First-principles data

| formula | symmetry | case | theory | remark | result |
|---|---|---|---|---|---|
| Ge(111)-H surface | - | reaction GeH3(g) + H* → GeH4(g) (abstraction by a radical) at a surface Ge atom, 1.25 nm² surface cell | HSE06-D3(BJ)//r²SCAN+rVV10 with a ωB97M-V cluster correction | not checked against measurements | adsorption energy before reaction, E(adsorbed) − E(separated) -0.23 eV; overall reaction energy, from separated reactants to separated products -0.58 eV; energy of the adsorbed products relative to the separated reactants, before desorption -0.77 eV; product desorption energy 0.19 eV |
| methyl-functionalized amorphous SiO2 (model of SiOCH) with 2.8 Si-CH3/nm² and 1.4 OH/nm² | - | MoF6 adsorbed, 1.45 nm² surface unit cell, gas-phase pressure of 10 Pa | transition-state theory on HSE06-D3(BJ)//r²SCAN+rVV10 | not checked against measurements; one patch of a glass that a learned potential made; the slab may have a lower form | log10(θ) at adsorption-desorption equilibrium for the intact molecule, 250 °C, reactions ignored -7.0 |
| a-Si3N4 with 4.3 NH2/nm² and 4.3 NH/nm² | - | reaction butanal → C4H8O* (in which the surface's Si-N bond parts), 1.16 nm² supercell | rev-vdW-DF2//r²SCAN+rVV10 | not checked against measurements; its edge-sharing tetrahedra may be unusually reactive; one patch of a glass that a learned potential made; the slab has a lower form | reaction energy from the separated reactants to the adsorbed products -1.47 eV |
| a-Al2O3 with OH coverage of 7.2 nm⁻² | - | C atom (in CO2; bonded to 2 O, and to O of the surface) of reacted CO2 (turned into CHO3 (with OH from the slab, on Al)), coverage = 0.90/nm2 | r²SCAN ΔSCF on r²SCAN+rVV10 geometries | one small patch, and a learned potential made the glass; the surface is metastable, as it has a lower form; other products may be lower; less sure, as electrons probably drifted into a level that the hole pulls down | BE(C 1s) relative to E_vac of the surface prior to adsorption (single-line experimental calibration) 295.49 eV |
| amorphous oxide with a metal composition of In:Ga:Zn = 3:1:2 | - | O atom (neighbours Zn at 1.89 Å (which has 4 O), Zn at 1.91 Å (5 O), In at 2.10 Å (6 O); 3.59 Å from the defect) at an O vacancy holding one H (charge -1; as H on metal; the missing O was bonded to 3 In and 1 Zn; nearest metals In at 1.7 Å, In at 2.1 Å, In at 2.5 Å, In at 2.7 Å and Zn at 3.7 Å) | LAK ΔSCF on r²SCAN geometries | not checked against measurements; a learned potential made the glass; it may ionize in a larger cell; metals trap two of the electrons, and in HSE06 such forms are almost never as stable as charge +1; without the cell's charged background, about 0.2 eV higher per unit of positive charge | O 1s core-level binding energy shift relative to the O average in the defect-free film -0.84 eV |
| InGaZnO4 in a low-density amorphous state at 5.53 g/cm³ | - | Ga atom (bonded to 5 O at 1.89 to 1.95 Å), defect-free quenched configuration #7 | HSE06 on r²SCAN geometries | such values missed their lab check; a learned potential made the glass | C_Q(⁷¹Ga) 7.9 MHz |
| amorphous oxide with a metal composition of In:Ga:Zn = 1:1:2 | - | O atom (bonded to 1 Ga and 3 Zn; 3.21 Å from the defect) at interstitial H (charge -1; as H on metal; nearest metals Zn at 1.5 Å, In at 2.0 Å, In at 3.3 Å, Zn at 3.6 Å and In at 3.7 Å) | r2SCAN | not checked against measurements; a learned potential made the glass; usually not the lowest form at this charge; includes a lasting rearrangement of the glass; without the cell's charged background, about 0.2 eV higher per unit of positive charge; with the core hole its sign may differ | O 1s XPS binding energy shift (initial-state approximation) referenced to the mean of all O sites in the defect-free film -0.13 eV; defect-induced initial-state shift in the O 1s binding energy of the same atom -0.05 eV |
| HfO2 | #29 | V_O-V_O complex, charge -1, spin 1/2, on the O site with 4 Hf at a mean 2.18 Å and the O site with 4 Hf at a mean 2.18 Å, about C1 symmetry, nucleus: Hf with 6 O at 2.06 to 2.22 Å, 3.4 Å from the atom with the most spin | r²SCAN on HSE06 geometries | hardly checked against measurements for such a metal; this charge is never the stable one; the electron may be partly the host's own; the orbital term is left out, and may be large; the isotropic part lacks core polarization | isotropic hyperfine coupling constant of ¹⁷⁷Hf -18.2 MHz; axial hyperfine constant b of hafnium-177 with A∥ = a + 2b 1.43 MHz |
| detachment of a ligand from Ru(acac)3* to form Ru(acac)2* and acac* on the (10-11) facet of ruthenium | - | acac: acetylacetonate | r²SCAN+rVV10//rev-vdW-DF2 | the same calculation in rev-vdW-DF2 missed its lab check | saddle-point energy with respect to the gaseous reactant -5.78 eV |
| beta-Ga2O3 | #12 | Li_Ga, 4-fold O-coordinated Ga site, mean distance 1.84 Å, total magnetic moment 1 μB for q = -1 and 0 μB for q = -2, metastable configuration for q = -2 | r2SCAN | the host also self-traps holes; such energies were too low in their lab check | vertical emission energy for radiative hole capture at charge state -2 0.44 eV; vertical photoionization energy for hole emission from charge state -1 1.74 eV |
| amorphous oxide with a metal composition of In:Ga:Zn = 2:1:1 | - | 12 O atoms (those within 4 Å of the defect) at an O vacancy holding one H (charge +1; as H on metal; the missing O was bonded to 3 In and 1 Zn; nearest metals Zn at 1.9 Å, In at 2.2 Å, In at 2.4 Å, In at 2.6 Å and In at 3.5 Å) | r2SCAN | not checked against measurements; a learned potential made the glass; without the cell's charged background, about 0.2 eV higher per unit of positive charge | initial-state contribution to the mean oxygen 1s binding-energy shift from the same atoms in the absence of the defect 0.05 eV |
| C | #227 | Al_C-B_C complex, charge 0, C3v symmetry, local vibrational mode: the only one, 2-fold degenerate | r2SCAN | - | isotopic shift Δν in the harmonic approximation (¹⁰B relative to ¹¹B at the B atom of the defect) 21.0 cm^-1 |
| a-Al2O3 on a-SiO2 | - | Al atom (bonded to 1 H at 1.62 Å and 4 O at 1.74 to 1.94 Å; bonded to the added H; 1.2 Å into the amorphous Al2O3 from the interface) at interstitial H (charge -1; 0.5 Å into the amorphous Al2O3 from the interface) in a stack | PBEsol ΔSCF on HSE06 geometries | atoms' shifts narrowly missed their lab check; one small model of the interface; includes a wider rearrangement of the stack; the frozen core made Al's shifts 12% off in test molecules | Al 2p core-electron binding energy shift (ΔCEBE), zeroed at the interior average of the amorphous Al2O3 film without the defect -0.72 eV; initial-state (IS) core-level shift ΔEIS of Al 2p, with the mean binding energy inside the defect-free amorphous Al2O3 taken as zero -0.57 eV; final-state term in ΔEB(Al 2p), taking the interior mean of the defect-free amorphous Al2O3 as zero -0.15 eV |
| gas-phase reaction Ru(thd)3 → Ru(thd)2 + thd | - | thd: 2,2,6,6-tetramethyl-3,5-heptanedionato | a collision-limit estimate on PBE0-D3(BJ) | not checked against measurements | upper limit of log10 k∞ (k∞ in s⁻¹) at 200 °C -13.9; upper limit of log10 k∞ (k∞ in s⁻¹) at 300 °C -7.5; upper limit of log10 k∞ (k∞ in s⁻¹) at 400 °C -3.0 |
| clean Mo(110) | - | reaction MoOCl4 → MoCl4* + O* at a full inhibitor layer of acetylacetone (enol) (bound by Hacac → C5H7O2* + ½ H2; 3.3 per nm²), 1.54 nm² surface unit cell, gas-phase pressure of 10 Pa | transition-state theory on r²SCAN+rVV10 | not checked against measurements; each molecule is taken to wait as the bound ion; from a constrained structure, not a true saddle; other bonds change too; the adsorbed precursor is ionized, so this holds only at about one per cell; the inhibitors move aside, over an unknown barrier; the product can fall back, so it assumes a further step that takes 1 s; with estimated vibrations | log10 of the net rate per site in s⁻¹ at 250 °C, ignoring competing reactions -5.7; log10 of the net rate per site in s⁻¹ at 400 °C, ignoring competing reactions -4.7; log10 of the net rate per site in s⁻¹ at 550 °C, ignoring competing reactions -4.6 |
| Sc_i in a-SiCN:H ([H] = 39 at.%) | - | charge state q = 0, lowest-energy site per supercell, averaged over supercells | r²SCAN+rVV10 on r²SCAN geometries | not checked against measurements; the glass is a bond-switching model | solution energy with bulk scandium as the reference state -0.33 eV; dissolution energy with respect to a free Sc atom -4.52 eV |
| model 2 of the SiO2/Si3N4 interface | - | Si atom (bonded to 4 N at 1.67 to 1.72 Å; 1.7 Å into the amorphous Si3N4 from the interface) in a stack | HSE06 ΔSCF | atoms' shifts narrowly missed their lab check; one small model of the interface; the frozen core made Si's shifts 12% too large in test molecules | core-level shift (CLS) of Si 2p from its mean binding energy at interior sites of the amorphous Si3N4 -0.16 eV |
| the gas-phase reaction GaCl2(NiPr2) → GaCl2(NHiPr) + propene | - | - | ωB97M-V//PBE0-D3(BJ) | not checked against measurements | ΔH_rxn at 298 K 67.9 kJ mol⁻¹; reaction Gibbs energy, ΔrG, at T = 298 K and p = 1 bar 9 kJ mol⁻¹; reaction Gibbs energy, ΔrG, at T = 500 K and p = 1 bar -31 kJ mol⁻¹; reaction Gibbs energy, ΔrG, at T = 700 K and p = 1 bar -71 kJ mol⁻¹ |
| 3R-MoS2 | #160 | Fe_Mo | r²SCAN+rVV10 with HSE06 band edges | a further charge may be stable; this method missed its lab check | maximum stable charge state 1 e |
| perovskite SrTiO3 with 3 Ba for Sr in 8 formula units | - | one quasi-random cell, stress-free, space group Cm, pseudocubic axes a ≤ b ≤ c, single domain at 0 K and fixed strain | PBEsol | the same calculation in r2SCAN+rVV10 missed its lab check; seems to include a switch that may be irreversible; the cell is polar, so this may be a frozen ferroelectric's response; omits the quantum motion that keeps real SrTiO3 non-polar | ΔD/(ε0 ΔE) along a between E = ±1 MV/cm 266; electric-field-induced polarisation at 1 MV/cm along the stiffer of the ±a directions 8.22 μC/cm2; energy storage density at 1 MV/cm along the a axis, in the stiffer sense 3.53 J/cm³; electric-field-induced polarisation at 1 MV/cm along the softer of the ±a directions 38.67 μC/cm2; energy-storage density W at E = 1 MV/cm (E ∥ a, softer sense) 3.81 J/cm³ |
| gas-phase dissociative ionization e⁻ + BH3(py) → BH2(py) + H⁺ + 2 e⁻ | - | py: pyridine | B2GP-PLYP-D3(BJ)//ωB97X-D3(BJ) | not checked against measurements | thermodynamic threshold energy at 0 K 16.62 eV |
| gaseous Sr(allyl)2 | - | name: bis(allyl)strontium | ωB97X-D3(BJ) | - | center-to-ligand d_min(Sr–C) 2.689 Å; longest Sr(center)–C(ligand) distance 2.734 Å; allyl-Sr-allyl angle 175 degrees |
| W | Im-3m | in hydrostatic tension | r2SCAN | past the first instability in r2SCAN | min. W-W distance at max. stress (neighbors defined at zero strain) 3.18 Å; maximum W-W distance at maximum stress among pairs that are neighbors at zero strain 3.67 Å |
| Cl-passivated Si(100)-2×1 with each dimer atom bonded to one Cl | - | reaction PH2(tBu) → PH(tBu)* + H* (opening one of the surface's Si-Si bonds; PH2(tBu) = (tert-butyl)phosphine), 1.18 nm² supercell | r²SCAN+rVV10 | not checked against measurements | reaction energy from the separated reactants to the adsorbed products 0.38 eV |
| monoclinic (P21/c) HfO2 with Sc on 6.25% of the cation sites and compensating vacancies on 1.56% of the O sites | - | clamped to the polar phase's (001) plane at -2% biaxial strain, in its own lowest orientation, one quasi-random Hf30Sc2O63 cell | r²SCAN+rVV10 | - | ECN of Sc 6.0; average length of bonds to Sc 2.103 Å; ECN of Hf 6.6; average length of bonds to Hf 2.104 Å; ECN of O 3.4; average length of bonds to O 2.104 Å |
| amorphous Ga-Zn mixed oxide with a molar Ga-to-Zn ratio of 2:1 | - | Ga atom (neighbours O at 1.87, 1.88 and 1.88 Å; H at 1.66 Å; nearest metal Zn at 2.90 Å; 1.66 Å from the defect) at an O vacancy holding one H (charge 0; as H on metal; the missing O was bonded to 2 Ga and 1 Zn; nearest metals Ga at 1.7 Å, Ga at 2.1 Å, Zn at 2.2 Å, Ga at 3.1 Å and Ga at 3.3 Å) | r2SCAN | a learned potential made the glass; it may ionize in a larger cell; this form is never the stable one in HSE06 | site-projected s spin magnetisation (PAW sphere) -0.003 electrons; on-site p spin magnetisation within the PAW radius -0.001 electrons; d contribution to the atomic spin moment inside the PAW sphere 0.003 electrons |
| a shorted capacitor of wurtzite GaN (0001) between MoSi2(110) electrodes | - | 8 cation planes thick, tetragonal MoSi2 strained to fit the film, single domain | r²SCAN+rVV10 | not checked against measurements | mean bulk cation–anion polar displacement along the out-of-plane direction 0.64 Å |
| Pca2₁ Hf0.5Zr0.5O2 with 6.25% Dy on cation sites, compensated by vacancies on 1.56% of O sites | - | zero external stress, random alloy modelled by one Hf15Zr15Dy2O63 SQS | HSE06 on r²SCAN+rVV10 geometries | not checked against measurements; 4f levels left out | calculated band-gap energy (counting any defect levels) 4.88 eV |
| P_Al substitutional defect at the Σ9 (221)[1-10] symmetric tilt GB in RuAl (CsCl type) | - | one segregated atom for every 0.80 nm² of boundary | RPBE | not checked against measurements | Rice-Wang change in work of separation per solute atom, solute at its most stable site on either fracture surface (negative if embrittling) -0.35 eV |
| the gas-phase ion-pair formation e⁻ + GaMe2(NiPr2) → GaMe(NiPr2)⁺ + CH3⁻ + e⁻ | - | - | B2GP-PLYP-D3(BJ)//ωB97X-D3(BJ) | not checked against measurements | thermodynamic threshold energy at 0 K 8.69 eV |
| Cu2O(100) with 5.6 bridging OH per nm² (a model of copper's native oxide) | - | reaction O-H* + Ru(cymene)(chd) → O-Ru(cymene)(chd·H)* (Ru(cymene)(chd) = (1,3-cyclohexadiene)(p-cymene)ruthenium), 1.43 nm² cell, gas at 10 Pa | transition-state theory on rev-vdW-DF2//r²SCAN+rVV10 | this method missed its lab check on sticking probabilities; a lower path may exist | base-10 logarithm of the reverse rate coefficient in s⁻¹ at 250 °C 9.0 |
| subsurface interstitial H under the ferromagnetic Ni(111) surface | - | H in its lowest-energy position at 2.15–4.3 Å depth, 2.1 atoms nm⁻² | r²SCAN+rVV10 on rescaled rev-vdW-DF2 geometries | the same calculation in rev-vdW-DF2 missed its lab check on pure metals | reaction energy ΔE for 1/2 H2(g) → absorbed H (ΔE < 0 exothermic) 0.16 eV; relative energy vs. surface H 0.75 eV |